DFT-r2SCAN gives an O atom (bonded to 1 In and 3 Zn; 2.94 Å from the defect) at an O vacancy (charge +2; the missing O was bonded to 2 In and 1 Zn; nearest metals In at 2.3 Å, Zn at 2.4 Å, In at 2.6 Å, Zn at 2.9 Å and In at 3.1 Å) in amorphous In-Ga-Zn oxide (In:Ga:Zn = 4:1:1) (remark: such values missed their lab check; a learned potential made the glass) a ¹⁷O NMR quadrupolar coupling parameter C_Q of -0.90 MHz and a quadrupolar asymmetry parameter ηQ of 0.71.
DFT-r2SCAN gives an O atom (bonded to 4 Zn at 1.87 to 2.11 Å) in amorphous gallium zinc oxide with an atomic Ga:Zn ratio of 1:2 (no defects, quench #4) (remark: such values missed their lab check; a learned potential made the glass) a ¹⁷O NMR quadrupolar coupling parameter C_Q of 2.67 MHz and a quadrupolar asymmetry parameter ηQ of 0.40.
HSE06 on r2SCAN geometries gives an O atom (bonded to 1 In and 3 Ga; 3.73 Å from the defect) at interstitial H (charge +1; as a hydroxyl; nearest metals Zn at 2.4 Å, Ga at 2.5 Å, Ga at 2.5 Å, In at 2.7 Å and In at 2.8 Å) in amorphous 1:4:1 indium-gallium-zinc oxide (remark: such values missed their lab check; a learned potential made the glass) a ¹⁷O NMR quadrupolar coupling parameter C_Q of 3.01 MHz.
DFT-r2SCAN gives an O atom (bonded to 3 Ga; 3.08 Å from the defect) at an O vacancy (charge 0; the missing O was bonded to 3 Ga; nearest metals Ga at 1.5 Å, Ga at 1.5 Å, Ga at 2.4 Å, Ga at 2.9 Å and Ga at 3.3 Å) in amorphous Ga-Zn oxide (Ga:Zn = 5:1) (remark: such values missed their lab check; a learned potential made the glass) a ¹⁷O NMR quadrupolar coupling parameter C_Q of 4.96 MHz and a quadrupolar asymmetry parameter ηQ of 0.29.
HSE06 on r2SCAN geometries gives an O atom (bonded to 3 In; 2.47 Å from the defect) at an O vacancy (charge 0; the missing O was bonded to 3 In and 1 Ga; nearest metals In at 1.5 Å, Ga at 1.8 Å, In at 2.3 Å, In at 2.4 Å and Zn at 3.0 Å) in amorphous 3:1:2 indium-gallium-zinc oxide (remark: such values missed their lab check; a learned potential made the glass; it may ionize in a larger cell) a ¹⁷O NMR quadrupolar coupling parameter C_Q of 4.19 MHz.
DFT-r2SCAN gives an O atom (bonded to 2 Ga and 1 Zn at 1.86 to 1.96 Å) in amorphous InGaZnO4 (cooled at 3 K/ps) (defect-free, quenched sample 6) (remark: such values missed their lab check; a learned potential made the glass) a ¹⁷O NMR quadrupolar coupling parameter C_Q of 5.76 MHz and a quadrupolar asymmetry parameter ηQ of 0.54.
LAK on r2SCAN geometries predicts that an O atom (bonded to 3 Ga; 3.39 Å from the defect) at interstitial H (charge -1; as H on metal; nearest metals Ga at 1.6 Å, Ga at 1.8 Å, Ga at 2.8 Å, Ga at 2.9 Å and Ga at 3.0 Å) in amorphous Ga2O3 (remark: such values missed their lab check; a learned potential made the glass; usually not the lowest form at this charge) has a ¹⁷O NMR quadrupolar coupling parameter C_Q of 4.90 MHz.
HSE06 on r2SCAN geometries gives an O atom (bonded to 3 In and 1 Ga; 3.05 Å from the defect) at interstitial H (charge +1; as a hydroxyl; nearest metals In at 2.5 Å, In at 2.7 Å, In at 2.9 Å, In at 3.0 Å and In at 3.1 Å) in amorphous In-Ga oxide (In:Ga = 3:1) (remark: such values missed their lab check; a learned potential made the glass) a ¹⁷O NMR quadrupolar coupling parameter C_Q of 3.02 MHz.
DFT-r2SCAN predicts that an O atom (bonded to 1 Ga and 3 Zn; 2.84 Å from the defect) at an O vacancy (charge +2; the missing O was bonded to 2 In and 2 Zn; nearest metals In at 2.1 Å, Zn at 2.4 Å, In at 2.5 Å, Zn at 2.7 Å and Zn at 2.9 Å) in amorphous 5:1:3 indium-gallium-zinc oxide (remark: such values missed their lab check; a learned potential made the glass; includes a lasting rearrangement of the glass) has a ¹⁷O NMR quadrupolar coupling parameter C_Q of -1.25 MHz and a quadrupolar asymmetry parameter ηQ of 0.32.
DFT-r2SCAN predicts that an O atom (bonded to 4 Zn; 3.84 Å from the defect) at an O vacancy with one H 2.1 Å away (charge -1; as H on metal; the missing O was bonded to 1 Ga and 2 Zn; the metals nearest to the vacant site are Ga at 1.5 Å, Zn at 1.6 Å, Zn at 1.9 Å, Ga at 3.3 Å and Zn at 3.4 Å) in amorphous 1:1:4 indium-gallium-zinc oxide (remark: such values missed their lab check; a learned potential made the glass; it may ionize in a larger cell; metals trap two of the electrons, and in HSE06 such forms are almost never as stable as charge +1) has a ¹⁷O NMR quadrupolar coupling parameter C_Q of -1.32 MHz and a quadrupolar asymmetry parameter ηQ of 0.68.
DFT-r2SCAN gives an O atom (bonded to 2 In and 2 Zn at 1.94 to 2.24 Å) in amorphous 2:1:3 indium-gallium-zinc oxide (no defects, quench #4) (remark: such values missed their lab check; a learned potential made the glass) a ¹⁷O NMR quadrupolar coupling parameter C_Q of 2.25 MHz and a quadrupolar asymmetry parameter ηQ of 0.62.
HSE06 on r2SCAN geometries gives an O atom (bonded to 1 In and 3 Zn; 3.20 Å from the defect) at an O vacancy holding two H (charge 0; as two H on metals; the missing O was bonded to 1 In and 3 Zn; nearest metals In at 2.0 Å, Zn at 2.1 Å, Zn at 2.1 Å, Zn at 2.3 Å and In at 3.3 Å) in amorphous In-Zn oxide (In:Zn = 1:3) (remark: such values missed their lab check; a learned potential made the glass; the sign means little, as η is near 1) a ¹⁷O NMR quadrupolar coupling parameter C_Q of -2.66 MHz.